{"compound": "bare Cu(111) versus methylated amorphous SiO2 (a model of SiOCH), with 2.8 Si-CH3 and 1.4 OH per nm²", "system": "initial uptake of bis(cyclopentadienyl)cobalt after the inhibitor aniline (100 Pa; a full layer wherever it stays), precursor at 10 Pa", "method": "transition-state theory on r2SCAN+rVV10 (no better than guessing on published processes)", "remark": "this method missed its lab check on sticking probabilities; first steps on ideal surfaces, not a film's selectivity; one patch of a glass that a learned potential made; the slab may have a lower form; this approach missed its lab check on selectivity; uptake on Cu(111) is rough; uptake on SiOCH is rough", "log10 of the uptake rate ratio of Cu(111) to SiOCH at 150 °C": -23.4, "log10 of the uptake rate ratio of Cu(111) to SiOCH at 250 °C": -19.2, "log10 of the uptake rate ratio of Cu(111) to SiOCH at 350 °C": 4.8}